Calculated properties

compound	symmetry	case	functional	remark	result
HfAg3	P4/nmm	(100) surface, 4.8 Å film	HSE06	-	density of states N(E) averaged over approximately EF ± 0.2 eV 0.504 states/eV per atom
Ga4N2PAs(010) slab	Cm	5.3 Å thick film	LDA	-	E_vac − E_CBM 4.66 eV
MnRh5In4(101) slab	P4/mmm	9.3 Å thick film	r²SCAN	-	net magnetization 0.46 μ_B/atom
Pt5ZnAs	P4/mmm	P substituting for As, 1 in 4	r²SCAN	-	density of states N(E) averaged over approximately EF ± 0.4 eV 0.431 states/eV per atom
Ti3Mo2(0001) slab	R-3m	9.1 Å thick film	HSE12s	-	computed bandgap energy 0.00 eV
PtGeS(100) slab	Pca21	5.9 Å thick film	MVS	-	ionisation energy 6.07 eV
Pt2AuCu	P63/mmc	point defect Zn_Cu, doped with 12.5% zinc	HISS	-	density of states N(E) averaged over approximately EF ± 0.4 eV 0.314 states/eV per atom
KSr2RuO5(010) slab	Immm	12.2 Å thick film	r²SCAN	not the ground state	electron work function 4.34 eV
CrP2	-	film with its surfaces parallel to the (100) planes, around 7 angstroms thick, outermost chromium swapped out for tungsten	PBEsol+DMFT	-	largest lasting magnetic moment of any d shell in the paramagnetic regime 0.193 μ_B; largest unscreened (instantaneous) d-shell local moment 1.841 μ_B; mass enhancement factor 1.094
RuPt(11-20) slab	R-3m	5.4 Å thick film	r²SCAN	-	surface energy γ 2.44 J m⁻²
Zr3IrNi2Zn3	P-62m	(10-10) surface, 18.3 Å film	SevenNet-l3i5 (machine-learned potential)	-	surface energy γ 1.49 J m⁻²
Hf2S3(010) slab	C2/m	21.2 Å thick film	HSE03	-	computed bandgap energy 0.00 eV
Ag3MnF7(010) slab	Cm	7.1 Å thick film	HSE03	-	highest spin magnetic moment among all atomic sites 2.676 μ_B
AgCu19	P-1	point defect Li_Cu (site 9 of 10), site fraction 1/38	PBEsol	-	density of states N(E) averaged over approximately EF ± 0.4 eV 0.294 states/eV per atom
CuHg2GaS4	I-4	point defect Ag_Hg (site 2 of 2), doped with 25% silver	HSE06	-	computed largest energy gap near the Fermi level 1.146 eV; computed highest occupied to lowest unoccupied eigenvalue gap 0.000 eV
LaCo2	P6/mmm	(11-20) surface, 3.9 Å film	CHGNet 0.3.0 (machine-learned potential)	-	surface energy γ 1.03 J m⁻²
TaIr	P4/mmm	Nb substituting for Ta, 25% Nb	PBEsol	-	density of states N(E) averaged over approximately EF ± 0.4 eV 0.765 states/eV per atom
Mg2CdZnO4(100) slab	I-42m	7.1 Å thick film	r²SCAN	-	surface energy γ 2.58 J m⁻²
Ta3Mo	Pmma	-	PET-OMat-S (machine-learned potential)	-	mean atomic volume 17.6 Å^3/atom
Ta15W	Pm-3m	vanadium incorporated on the tantalum sublattice (site 1 of 4), site fraction 1/30	PBEsol	-	density of states N(E) averaged over approximately EF ± 0.4 eV 1.238 states/eV per atom
CaPbGeO4	Fdd2	-	r²SCAN	-	harmonic average of the effective mass of holes over crystal directions 1.460 mₑ; frequency of the highest optical mode at Γ in the computed cell 754.0 cm-1
In2TeMoO8(100) slab	Cmmm	10.1 Å thick film	HISS	doubtful: it includes the strain energy of another functional's geometry	surface energy γ 1.79 J m⁻²
Zr4TiZn	Cmmm	-	r²SCAN	-	density of states N(E) averaged over approximately EF ± 0.4 eV 1.232 states/eV per atom
hexagonal Laves phase TaV2	-	point defect Va_V⁰ (6-fold site), supercell size: 36 atoms, chemical potential limit: Ta-rich	HSE06	doubtful: it includes the strain energy of another functional's geometry	energy of formation 2.95 eV
PbTe2(100) slab	I4/mcm	6.9 Å thick film	r²SCAN	-	surface energy γ 0.26 J m⁻²
AuCoO2	R-3m	(11-20) surface, 10.0 Å film	PBEsol	-	highest spin magnetic moment among all atomic sites 1.574 μ_B
LiFeC2O6	R-3	N substituting for O, 1 in 24	SOGGA	not the ground state	cell spin magnetic moment 19 μ_B; highest spin magnetic moment among all atomic sites 4.029 μ_B
Sr3Zn8Ga3	P-1	-	HISS	-	density of states N(E) averaged over approximately EF ± 0.4 eV 0.327 states/eV per atom
Ti3W4	-	film with its surfaces parallel to the (0001) planes, thickness ≈ 13 Å, indexed as {111} in the underlying cubic cell	PBEsol	-	computed bandgap energy 0.00 eV
Ir3Si2(11-20) slab	P-3m1	7.9 Å thick film	HSE06	-	electron work function 5.01 eV
CsLiCdO2	P-1	(010) surface, 22.5 Å film	BLYP+D3(BJ)	-	E_vac − E_CBM 1.69 eV
Fe3Pt	-	(100) film, about 7 Å thick, with Mn for the outermost Fe	HSE06	-	net magnetization 2.87 μ_B/atom